When an O atom (bonded to 1 In, 1 Ga and 1 Zn; 3.46 Å from the defect) at interstitial H (charge +1; as a hydroxyl; nearest metals Ga at 2.4 Å, Ga at 2.5 Å, In at 2.5 Å, In at 2.6 Å and Zn at 3.3 Å) in glassy InGaZnO4 is calculated with HSE06 on r2SCAN geometries (remark: such values missed their lab check; a learned potential made the glass), the electric quadrupole coupling constant C_Q of the O-17 nucleus is 6.16 MHz.